[r2SCAN+SOC] BiMoO4F (C2/m): valence-band spin splitting Δ_v = 0.00 meV, k-linear spin-splitting coefficient of the valence band = 0.00 eV Å, spin-splitting energy ΔE (CB) = 0.00 meV, spin-splitting parameter α of the conduction band = 0.00 eV Å
[r2SCAN+SOC] Rb2PtSb2 (Cmcm): valence-band spin splitting Δ_v = 0.00 meV, k-linear spin-splitting coefficient of the valence band = 0.00 eV Å, spin-splitting energy ΔE (CB) = 0.00 meV, spin-splitting parameter α of the conduction band = 0.00 eV Å
[r2SCAN+SOC] K2H2P2O6·H2O (P21/c): valence-band spin splitting Δ_v = 0.00 meV, k-linear spin-splitting coefficient of the valence band = 0.00 eV Å, spin-splitting energy ΔE (CB) = 0.00 meV, spin-splitting parameter α of the conduction band = 0.00 eV Å
[r2SCAN+SOC] C16H13ClO2S (P-1): valence-band spin splitting Δ_v = 0.00 meV, k-linear spin-splitting coefficient of the valence band = 0.00 eV Å, spin-splitting energy ΔE (CB) = 0.00 meV, spin-splitting parameter α of the conduction band = 0.00 eV Å
[r2SCAN+SOC] RbKTl2Br4 (P2/m): valence-band spin splitting Δ_v = 0.00 meV, k-linear spin-splitting coefficient of the valence band = 0.00 eV Å, spin-splitting energy ΔE (CB) = 0.00 meV, spin-splitting parameter α of the conduction band = 0.00 eV Å
[r2SCAN+SOC] Cu2SiS3 (Cmc21): valence-band spin splitting Δ_v = 21 meV, spin-splitting energy ΔE (CB) = 8 meV
[r2SCAN+SOC] C9H6BrNO2 (P21/c): valence-band spin splitting Δ_v = 0.00 meV, k-linear spin-splitting coefficient of the valence band = 0.00 eV Å, spin-splitting energy ΔE (CB) = 0.00 meV, spin-splitting parameter α of the conduction band = 0.00 eV Å
[r2SCAN+SOC] Cs2TlMgCl5 (Immm): valence-band spin splitting Δ_v = 0.00 meV, k-linear spin-splitting coefficient of the valence band = 0.00 eV Å, spin-splitting energy ΔE (CB) = 0.00 meV, spin-splitting parameter α of the conduction band = 0.00 eV Å
[r2SCAN+SOC] RbP15 (P-1): valence-band spin splitting Δ_v = 0.00 meV, k-linear spin-splitting coefficient of the valence band = 0.00 eV Å, spin-splitting energy ΔE (CB) = 0.00 meV, spin-splitting parameter α of the conduction band = 0.00 eV Å
[r2SCAN+SOC] NaScSnCl6 (P-31c): valence-band spin splitting Δ_v = 0.00 meV, k-linear spin-splitting coefficient of the valence band = 0.00 eV Å, spin-splitting energy ΔE (CB) = 0.00 meV, spin-splitting parameter α of the conduction band = 0.00 eV Å
[r2SCAN+SOC] KNaHfF6 (P-31c): valence-band spin splitting Δ_v = 0.00 meV, k-linear spin-splitting coefficient of the valence band = 0.00 eV Å, spin-splitting energy ΔE (CB) = 0.00 meV, spin-splitting parameter α of the conduction band = 0.00 eV Å
[r2SCAN+SOC] SrCa3Sn4O12 (Pm): valence-band spin splitting Δ_v = 1 meV, spin-splitting energy ΔE (CB) = 0.00 meV